DFT results

At the r²SCAN level, Zr_C in 3C-silicon carbide [F-43m] (charge state +2, Zr relaxed off-center, resembling an interstitial–vacancy pair) shows a displacement of Zr from the lattice site of 1.28 Å.